First-principles data

Task: estimate the HSE06+D3(BJ) result for substitutional P on the N site (P_N) in CuH6N2Br in C2/c, monoclinic (1 in 12).
Answer: calculated widest DOS gap near the Fermi level EF 3.637 eV and calculated energy gap between occupied and unoccupied states 3.637 eV

Task: estimate the DD-RSH-CAM result for N substituting for O (site 7 of 8) in LaCuW2O8 in P-1 (1 in 16) (remark: doubtful).
Answer: calculated widest DOS gap near the Fermi level EF 3.819 eV

Task: estimate the GW (G0W0@HSE06) result for YInAlN3 in P2_1, monoclinic.
Answer: calculated widest DOS gap near the Fermi level EF 3.464 eV and calculated energy gap between occupied and unoccupied states 3.464 eV

Q: What does r²SCAN give for substitutional As on the N site (As_N) (site 3 of 3) in Mg3MoN4 in Pmn2_1, orthorhombic (1 in 16)?
A: The calculated widest DOS gap near the Fermi level EF is 2.401 eV and the calculated energy gap between occupied and unoccupied states is 2.401 eV.

Q: What does PBE0 give for Mg2HgZn2Se5 in I-4m2?
A: The calculated widest DOS gap near the Fermi level EF is 2.604 eV and the calculated energy gap between occupied and unoccupied states is 2.604 eV.

Task: estimate the HSE result for a neutral Zn-site vacancy (V_Zn) (site 4 of 5) in Be2Zn5S4Se3 in R3m, rhombohedral (56-atom cell).
Answer: calculated widest DOS gap near the Fermi level EF 2.795 eV and calculated energy gap between occupied and unoccupied states 0.000 eV

Task: estimate the HSE result for Ir substituting for Os (site 1 of 2) in OsSi2 in Cmce (1 in 16).
Answer: calculated widest DOS gap near the Fermi level EF 1.432 eV and calculated energy gap between occupied and unoccupied states 0.000 eV
In experiments on undoped OsSi2 (orthorhombic, Cmce), the band gap is 1.4 eV.

Q: What does DSH give for Ag2SO3 in P21/c?
A: The calculated widest DOS gap near the Fermi level EF is 4.611 eV and the calculated energy gap between occupied and unoccupied states is 4.611 eV.
As measured, Ag2SO3 (P21/c) has an optical gap of 3.31 eV (powder, UV-vis diffuse reflectance).

Q: What does M06-2X give for GeSb4Se7 in P-3m1, trigonal (remark: doubtful)?
A: The calculated widest DOS gap near the Fermi level EF is 2.356 eV and the calculated energy gap between occupied and unoccupied states is 2.356 eV.

Task: estimate the DD-PBE0 result for substitutional S on the Se site (S_Se) (site 1 of 2) in BaGa2Se4 in Cccm, orthorhombic (1 in 16).
Answer: calculated widest DOS gap near the Fermi level EF 3.148 eV and calculated energy gap between occupied and unoccupied states 3.148 eV

Q: What does r²SCAN give for substitutional Zn on the Bi site (Zn_Bi) in Bi2S3O12 in C2/c, monoclinic (1 in 4)?
A: The calculated widest DOS gap near the Fermi level EF is 4.816 eV and the calculated energy gap between occupied and unoccupied states is 0.124 eV.

Q: What does HSE give for substitutional S on the Te site (S_Te) (site 6 of 6) in Be2HgZn3Te6 in Cm, monoclinic (1 in 18)?
A: The calculated widest DOS gap near the Fermi level EF is 1.760 eV and the calculated energy gap between occupied and unoccupied states is 1.760 eV.

Q: What does HSE give for a neutral P-site vacancy (V_P) in RbPS3 in Immm, orthorhombic (40-atom cell)?
A: The calculated widest DOS gap near the Fermi level EF is 1.554 eV, the calculated energy gap between occupied and unoccupied states is 1.219 eV, the cell spin magnetic moment is 1 Bohr magnetons and the largest on-site spin moment is 0.271 Bohr magnetons.

Q: What does HSE give for substitutional Ta on the Hf site (Ta_Hf) (site 1 of 2) in BaSr2Hf3O9 in P4/mmm, tetragonal (1 in 6)?
A: The calculated widest DOS gap near the Fermi level EF is 4.352 eV and the calculated energy gap between occupied and unoccupied states is 0.000 eV.

Q: What does HSE give for substitutional Zn on the In site (Zn_In) in In4Ga2As5Sb in P2, monoclinic (1 in 8)?
A: The calculated widest DOS gap near the Fermi level EF is 0.403 eV and the calculated energy gap between occupied and unoccupied states is 0.000 eV.

Q: What does revM06 give for Ba3RhC3N3 in P6_3/m, hexagonal?
A: The calculated widest DOS gap near the Fermi level EF is 1.911 eV and the calculated energy gap between occupied and unoccupied states is 1.911 eV.